Computed values

We ran HSE06 hybrid DFT on tungsten substituting for titanium in G-phase Al₁₆Co₇Ti₆ (on 1 of 6 sublattice sites) and found that its substitution energy is 0.33 eV.
When S substituting for Ga in Ga2Te5 (I4/m) (1 in 8) is calculated with r2SCAN meta-GGA, the substitution energy is 2.62 eV.
When sodium substituting for rubidium in AgKRbP (Amm2, No. 38) (on 1 of 8 sublattice sites) is calculated with HSE06 hybrid DFT, the substitution energy is 0.09 eV.
When Mn substituting for Mo (next to 2 Mo and 6 Ta) in TaMo2 (P-3m1) (1 in 24) is calculated with r2SCAN meta-GGA, the substitution energy is 0.69 eV.
When palladium substituting for aluminum in A15 AlMo₃ (on 1 of 8 sublattice sites) is calculated with HSE06 hybrid DFT, the substitution energy is 1.63 eV.
When selenium substituting for sulfur in Cd₂K₂STe₂ (C2/m, No. 12) (on 1 of 4 sublattice sites) is calculated with PET-MAD-S 1.6 (machine-learned potential), the substitution energy is 0.21 eV.
We ran DFT (PBEsol) on lithium substituting for magnesium in In₃CuIr₂Mg₃ (P-62m, No. 189) (on 1 of 9 sublattice sites) and found that its substitution energy is 0.26 eV.
We ran DFT (PBEsol) on antimony substituting for cadmium in CdCuAgSiS₄ (I-4, No. 82) (on 1 of 4 sublattice sites) (remark: doubtful) and found that its substitution energy is 2.20 eV.
When germanium substituting for carbon (site 2 of 6) in V₂TiTa₃C₆ (P3m1, No. 156) (on 1 of 24 sublattice sites) is calculated with r2SCAN meta-GGA (remark: doubtful: the cells may differ in a second way, such as a distortion that only some of them made, so their differences needn't come from the stated change), the substitution energy is 4.27 eV.
We ran SevenNet-0 (machine-learned potential) on hafnium substituting for titanium (site 2 of 4) in CrTi₄CN₄ (R3m, No. 160) (on 1 of 16 sublattice sites) and found that its substitution energy is 0.05 eV.
When antimony substituting for selenium (next to 1 In) in InYSe₃ (P3m1, No. 156) (on 1 of 27 sublattice sites) is calculated with DFT-LDA (remark: doubtful: it includes the strain energy of another functional's geometry), the substitution energy is 2.60 eV.
We ran rev-vdW-DF2 on bismuth substituting for niobium (site 2 of 2) in niobium(IV) selenide (P6₃/mmc, No. 194) (on 1 of 12 sublattice sites) (remark: doubtful: it includes the strain energy of another functional's geometry) and found that its substitution energy is 3.50 eV.